Calculated properties

Mo3VSe3Te5 [#156], under an applied pressure of 3 GPa by r2SCAN+rVV10 → density of electronic states g(E) within roughly 0.4 eV on either side of the Fermi level 0.148 states/eV per atom, spin polarization near EF -6.82 %, largest on-site spin moment 1.053 μB